Compound  System  Functional  Minimum N-Y distance between adsorbate N and surface Y [Å]  Largest Δd(C-N) on adsorption [Å]
HNMe2 adsorbed on bare bixbyite Y2O3(111)  coverage 0.52 per nm², intact  r2SCAN+rVV10  2.56  0.011